DFT results

AuP4Sn5 (#139) by DFT (r2SCAN) → electronic density of states near the Fermi level (within about 0.2 eV) 0.380 states/eV per atom, modulus of rigidity (Hill average) 37.99 GPa, Hill Young's modulus EH 98.20 GPa, elastic stiffness coefficient c11 131.8 GPa, elastic stiffness coefficient c12 68.91 GPa, elastic stiffness coefficient c13 35.52 GPa
VNbO4 (Cmm2), (100) surface, 9.9 Å film by BEEF-vdW → E_vac − EF 4.68 eV
CaITeTl (#160), neutral tellurium-site vacancy (V_{Te}), 28-atom cell, from the pure elements by r2SCAN+rVV10 → E_form 3.51 eV
AuNi2Pt3 (#123), (110) surface, 3.9 Å film by DFT (LDA) → electronic density of states near the Fermi level (within about 0.2 eV) 1.649 states/eV per atom, electron spin polarization in an energy window around EF -50.51 %, largest local spin magnetic moment μ_spin 0.852 Bohr magnetons
SrCaAg (I4mm) by optPBE-vdW → Debye characteristic temperature from elastic data 178.3 K
AlV3 (#225) by DFT (r2SCAN) → electronic density of states near the Fermi level (within about 0.2 eV) 0.797 states/eV per atom, average vF 1.529 10⁵ m/s
Au6CuInSn8 (#164), aluminum atom occupying a tin lattice site (Al_{Sn}) (site 2 of 4), 1 in 24 by hybrid DFT (HSE06) → substitution energy E_sub -0.16 eV
HfZrGa2 (I41md), (110) surface, 5.4 Å film by TM → E_vac − EF 4.77 eV